Compound	Symmetry	Functional	Remark	Formation energy referenced to the C2/m phases of RbGaCl3 and RbGaBr3 [meV atom⁻¹]
Br5ClGa2Rb2	P1	DFT (LDA)	doubtful: it includes the strain energy of another functional's geometry	0.207
Br2ClGaRb	P-1	r²SCAN+D3(BJ)-ATM	doubtful: it includes the strain energy of another functional's geometry	-0.922